formula & case & functional & remark & total spin moment in charge state -1 [μ_B] & shortest interatomic distance from the H atom to a bonded neighbour, Si, charge state -1 [Å] & Q(H) from IAO analysis, charge state -1 [e] \\
\hline
H at an interstitial site near the interface of nitrided SiO$_{2}$ on 4H-SiC(11-20) & 2.1 Å into the amorphous SiO2 from interface 1, bonded to 1 N at charge +1, bonded to 1 Si at charge -1 & HSE06 & one site in one model & 0.00 & 1.496 & -0.24 \\